Calculated properties

formula, symmetry, case, method, remark, result, expt.
ordered Ga0.5Al0.5As0.5Sb0.5, No. 156, -, PBE+D3(BJ), without LO-TO splitting, highest phonon wavenumber at q = 0 (without LO–TO splitting) 329 cm-1, -
ordered Hf0.5Zr0.5Se2, No. 164, +1.2% [1-100]/[11-20] shear strain, PBE+D3(BJ), -, ΔE vs. the undeformed cell 0.515 meV atom⁻¹; shear component of the stress tensor 0.565 GPa, -
Sr2FeNbO6, P4/mmm, -, HSEsol, -, largest local spin magnetic moment μ_spin 4.238 Bohr magnetons, -
LiNbO3-type nickel titanate, -, -, DFT-PBEsol, -, ΔHf -2.18 eV per atom, NiTiO3 (R-3): formation enthalpy -287.35 kcal/mol (298 K)